crystal & symmetry & system & functional & remark & result \\
\hline
Ga$_2$O$_3$ in the amorphous state & - & O atom (bonded to 3 Ga; 2.81 Å from the defect) at an O vacancy (charge 0; the missing O was bonded to 3 Ga; nearest metals Ga at 1.6 Å, Ga at 1.6 Å, Ga at 3.0 Å, Ga at 3.1 Å and Ga at 3.8 Å) & r²SCAN & such values missed their lab check; a learned potential made the glass & quadrupole coupling C_Q of ¹⁷O 5.98 MHz; field-gradient asymmetry η 0.19 \\
clean (110) surface of tungsten & - & H2 adsorbed on a full inhibitor layer of hexafluoroacetylacetone (enol) (bound by Hhfac → C5HO2F6* + ½ H2; 2.0 per nm²), 1.48 nm² of surface per supercell & r2SCAN+rVV10 & this method missed its lab check on layers' densities and losses; the adsorbed molecule has a nearly broken bond & molecular adsorption energy (negative if bound) -0.66 eV \\
AlRe$_2$ & I4/mmm & substitutional C (C_Re) in the off-centre configuration & LAK + defect scattering theory & not checked against measurements & residual resistivity in the dilute limit (averaged over directions) 41.1 μΩ cm per at.% \\
α-cristobalite SiO2(101) with 2.4 OSiMe3 and 2.4 OH per nm² & - & O atom (in OH; bonded to H, and to C of the surface; accepting an H bond from O, donating an H bond to O) of reacted H2O2 (split into CH4O (with CH3 from the slab, with no bond to the surface) and OH (on Si)), coverage 0.61 per nm² & r2SCAN ΔSCF on r2SCAN+rVV10 geometries & its lab check passed, but had no case like this; one of several forms of this termination; other products may be lower & core-level O 1s binding energy (from the vacuum level of the adsorbate-free surface, calibrated to one measured line) 537.60 eV; core-level O 1s binding-energy shift (relative to the substrate's own line) 0.33 eV; initial-state part of the O 1s shift (relative to the substrate's own line) -0.10 eV; final-state (screening) part of the O 1s shift (relative to the substrate's own line) 0.43 eV \\
amorphous InGaZnO4 & - & Ga atom (bonded to 4 O; 3.87 Å from the defect) at interstitial H (charge +1; as a hydroxyl; nearest metals Ga at 2.5 Å, In at 2.6 Å, In at 2.8 Å, Zn at 2.8 Å and Ga at 2.8 Å) & LAK on r2SCAN geometries & such values missed their lab check; a learned potential made the glass & quadrupole coupling C_Q of ⁷¹Ga -13.5 MHz \\
AlIr & Pm$\bar{3}$m & self-supporting film (orientation (110), thickness 1.06 nm), slab of 5 atomic layers, ordered N adlayer (7.9 atoms/nm²) on the top surface, 300 K, transport along [1$\bar{1}$0] & PBEsol + non-self-consistent spin-orbit coupling on rescaled r2SCAN geometries & not checked against measurements & ballistic conductance per width 6.04 G₀/nm; ballistic conductance per cross-sectional area 0.442 ×10¹⁵ S/m²; ratio to the bulk's ballistic conductance per area 1.44; ratio to the bulk's conductivity (at the same constant relaxation time) 1.03; ratio to the clean film's ballistic conductance (along the same crystal direction) 1.16 \\
the reaction Al(CH3CH(CH2)CH3)Cl2* → Al(CH3CH(CH2)CH3)Cl* + Cl* on Al/Sc-terminated Al3Sc(111) & - & - & r2SCAN+rVV10//rev-vdW-DF2 & this method puts whole depositions too far uphill & reaction energy (each species adsorbed separately) -0.22 eV \\
B occupying a single Si vacancy 0.6 Å below the δ-Ni$_2$Si(100) surface with Ni termination & - & lattice parameters b < a < c & BEEF-vdW on rescaled rev-vdW-DF2 geometries & the same calculation in rev-vdW-DF2 missed its lab check on pure metals & segregation energy (from the like site 3.5 Å deep, negative if this site is favored) 0.29 eV \\
Ru(0001) with a quarter monolayer of atomic oxygen adsorbed at hcp hollows in a (2×2) arrangement & - & surface Ru atom (bonded to 9 Ru, and to O of the adsorbate; 1.2 Å below the adsorbate-free surface's top heavy atom) beside intact adsorbed O3, coverage 0.99 × 10¹⁴ cm⁻² & PBEsol ΔSCF on r2SCAN+rVV10 geometries & at best metastable, as a reacted form is lower & core-level Ru 3d5/2 binding energy (from the Fermi level, calibrated to one measured line) 279.96 eV; core-level Ru 3d5/2 binding-energy shift (relative to the substrate's own line) -0.04 eV \\
adatom of S on the S face on free-standing monolayer MoSSe (Janus 2H) & - & - & dielectric-dependent range-separated hybrid r2SCAN & a charge is only barely stable & most stable charge with Fermi level in mid gap 0.00 e; highest stable charge 1 e; lowest stable charge 0.00 e \\
H-for-O substitution in a metal-insulator-metal structure (W(001) electrodes, orthorhombic Hf$_{0.5}$Zr$_{0.5}$O$_2$) & - & interface #1, 1.9 Å from the electrode's outermost atomic layer, first shell of 2 Hf and 1 W, 7.5×10¹³/cm² & r²SCAN & one site in one model & number of Bader electrons that the electrode gains from the defect 0.31; length of the H atom's shortest bond, to W 1.85 Å; Bader charge of the H atom -0.66 e \\
the reactant complex of the gas-phase protolysis AlCl3 + CH3OH → Al(CH3O)Cl2 + HCl & - & singlet & PBE0-D3(BJ)//ωB97X-D3(BJ) & not checked against measurements & enthalpy at 298 K relative to the separated reactants -128.7 kJ/mol \\
surface reaction Mo(NH$_3$)Cl$_5$(ads) → Mo(NH$_3$)Cl$_4$(ads) + Cl(ads) on the Mo/N-terminated (001) plane of β-Mo$_2$N & - & - & rev-vdW-DF2 & further bonds break past the saddle & Mo-Cl distance in the transition state (breaking bond) 3.08 Å; magnitude of the transition state's imaginary frequency (rigid slab) 114 cm-1; net Bader charge on the adsorbate in the transition state -1.47 e; zero-point correction to the forward barrier -0.01 eV \\
w-AlN:In with In at 4.17% of cation sites & - & zero external stress, single Al$_{46}$In$_2$N$_{48}$ SQS cell, lowest-lying free (unconstrained) switching path found, 48-f.u. cell & r2SCAN+rVV10 & not checked against measurements & switching barrier 89.5 meV per formula unit \\
the gas-phase reaction SiH2Me2 + H2O → SiHMe2(OH) + H2 & - & - & transition-state theory on r2SCAN-D4//PBE0-D3(BJ) & not checked against measurements; the barrier from the reactants' complex may be much higher & log10 of the rate per molecule in s⁻¹ under 100 Pa of the co-reactant (200 °C) -12.0; log10 of the rate per molecule in s⁻¹ under 100 Pa of the co-reactant (300 °C) -9.4; log10 of the rate per molecule in s⁻¹ under 100 Pa of the co-reactant (400 °C) -7.5 \\
amorphous Al$_2$O$_3$ surface at a coverage of 7.2 OH per nm² & - & surface Al atom (bonded to 4 O, and to N of the adsorbate; 1.5 Å below the adsorbate-free surface's top heavy atom) beside intact adsorbed NH, coverage 0.90 × 10¹⁴ cm⁻² & r2SCAN on r2SCAN+rVV10 geometries & one small patch, and a learned potential made the glass; the surface is metastable, as it has a lower form; at best metastable, as a reacted form is lower; a bond of the surface opens & Bader charge of Al (ground state) 2.50 e; Bader charge of Al (with the core hole, counting its charge) 2.95 e \\
hcp cobalt & - & migration of the Mn$_\text{Co}$–V$_\text{Co}$ pair, path: the lowest for long-range travel & GGA-PBEsol & a rival form or path lies close; a doubtful electronic state; the same calculation in RPBE missed its lab check & migration volume (positive if pressure raises the barrier) 3.7 Å³; slope of the migration barrier with tensile biaxial strain in the (001) plane -39 meV/%; slope of the migration barrier with tensile strain under uniaxial stress along [100] (minimum over orientations) -43 meV/%; slope of the migration barrier with tensile strain under uniaxial stress along [100] (maximum over orientations) 50 meV/% \\
gas-phase reaction Sn(NMe2)4 → SnH(NMe2)3 + MeN=CH2 & - & - & PBE0-D3(BJ) & - & magnitude of the transition state's imaginary frequency 740 cm-1; C-H distance in the transition state (breaking bond) 1.804 Å; Sn-N distance in the transition state (breaking bond) 2.267 Å; Sn-H distance in the transition state (forming bond) 1.971 Å \\
[RuOF$_4$(H$_2$O)] (solvent: water) & - & geometry: octahedral, multiplicity: 3 & ωB97M-V/SMD//B3LYP-D4 with no outer waters & - & intrinsic atomic orbital charge on Ru 2.12 e; mean intrinsic atomic orbital charge per F ligand -0.51 e; intrinsic atomic orbital charge on the water ligand 0.16 e; intrinsic atomic orbital charge on the oxo ligand -0.24 e; intrinsic atomic orbital charge on the most positive H 0.448 e; spin population on Ru 1.42 \\
w-GaN:Er with Er at 25% of cation sites & - & 0 GPa, one Ga$_{36}$Er$_{12}$N$_{48}$ quasirandom supercell, spatially uniform +P to −P switching through P6_3/mmc & r2SCAN+rVV10 & not checked against measurements & switching barrier 309.4 meV per formula unit; energy of the reversed state relative to the start, with the dopants left in place 8.5 meV per formula unit; spontaneous polarization (half the charge switched along c) 114.8 μC/cm² \\
B in place of Si at the Σ = 5 (210) symmetric tilt grain boundary (tilt axis [001]) in fluorite NiSi$_2$ & - & most stable site, solute coverage of 1 atom per 1.30 nm² & r²SCAN & - & shortest B-Si distance from the solute 2.00 Å; shortest B-Ni distance from the solute 2.25 Å; Bader charge of the B solute -1.83 e; Voronoi volume of the B solute 12.3 Å³ \\
O on B's site beside a vacancy of N in free-standing monolayer h-BN & - & - & HSE & the same atoms are lower as another defect; a lower bound, as the guest's own compounds aren't counted; not checked against measurements & formation energy when neutral (B-rich, with O from O2 gas) 6.84 eV; formation energy when neutral (N-rich, with O from O2 gas) 6.84 eV \\
TiN(111)/orthorhombic Hf$_{0.5}$Zr$_{0.5}$O$_2$/TiN(111) stack & - & O atom (bonded to 2 Zr at 2.14 to 2.37 Å and 2 Hf at 2.14 to 2.15 Å; 3.3 Å from the defect's centre; 3.9 Å into the orthorhombic Hf0.5Zr0.5O2 from the electrode's outer plane that the polarization points away from) at N on O's site (1.4 Å outside the electrode's outer plane that the polarization points away from) in a stack & r2SCAN ΔSCF & atoms' shifts narrowly missed their lab check; one small model of the interface; the stack's own moments are left out; the oxide's binding energies are probably too high & core-level O 1s binding energy (from the Fermi level, calibrated to one measured line) 531.67 eV \\
gaseous InMe2(OH) & - & name: hydroxodimethylindium & ωB97X-D3(BJ) & - & zero-point energy 2.296 eV \\
epitaxial V strained to the in-plane lattice of Mg(0001) & - & 1 ML film & r2SCAN+rVV10 & - & work function 3.95 eV; shortest distance from the first layer to substrate Mg 2.93 Å; magnitude of the top layer's Hirshfeld spin moment per atom 3.66 μB; top layer's d-band centre relative to the Fermi level 1.05 eV \\
the intermediate in the aqueous oxidation of the Si-H bond of SiH(GeH3)2-H (a cluster model of SiGe) by HO2⁻ & - & 3 further explicit waters, etchant at 1 mol/L, multistep oxidation; at this point: adduct & B3LYP-D4/C-PCM & - & Si-H distance (bond to the leaving group) 1.492 Å; Si-O distance (new bond) 1.882 Å; angle between the new bond and the bond to the leaving group 91 degrees \\
gaseous MoBr(CO)3⁺ & - & triplet, cation of: bromotricarbonylmolybdenum & B2GP-PLYP-D3(BJ)//ωB97X-D3(BJ) & - & electronic energy of the quintet relative to the triplet 0.48 eV \\
gaseous HCS⁻ & - & singlet, anion of: thioformyl radical & ωB97X-D3(BJ) & - & C-S distance 1.665 Å; C-H distance 1.116 Å; H-C-S angle 106 degrees \\
CaHg$_2$ & P6/mmm & - & r2SCAN + Boltzmann transport with electron-phonon scattering & this method missed its lab check & phonon-limited resistivity at 295 K (along a) 28.3 μΩ cm; phonon-limited resistivity at 295 K (along c) 17.6 μΩ cm; phonon-limited resistivity at 295 K (from the conductivity's mean over directions) 23.5 μΩ cm; electron mean free path at 295 K, as ρλ over the phonon-limited resistivity 6.62 nm \\
the reaction CH2CHO* → CH2CO* + H* on Mo(110) & - & - & r2SCAN+rVV10//rev-vdW-DF2 & not checked against measurements & reaction energy (each species adsorbed separately) -0.32 eV \\
rutile-type TiO$_2$–GeO$_2$ superlattice with (001) interfaces & - & layers alternately 2 and 2 cation planes thick, unstressed cell, SG P$\bar{4}$21m & DD-PBE0 on r2SCAN+rVV10 geometries & not checked against measurements & calculated band gap 3.14 eV \\
amorphous Ga-Zn oxide (Ga:Zn = 5:1) & - & Ga atom (bonded to 4 O at 1.85 to 1.97 Å), defect-free, quenched sample 1 & r2SCAN with semicore states & such values missed their lab check; a learned potential made the glass; the sign means little, as η is near 1 & quadrupole coupling C_Q of ⁷¹Ga -17.8 MHz \\